formula  symmetry  system  method  electron affinity χ [eV]
Ga$_2$In$_3$P$_3$As$_2$  R3m  (11$\bar{2}$0)-oriented surface, slab thickness = 8.2 Å  HSEsol  3.79